Calculated properties

- oxygen vacancy in low-density amorphous InGaZnO4 (5.53 g/cm³), mean over samples, Fermi level at the conduction band minimum, against ½O2: hybrid DFT (HSE06) (remark: a learned potential made the glass; not checked against measurements) minimum formation energy among the sites for charge +2 2.50 eV, minimum formation energy among the sites for charge 0 2.46 eV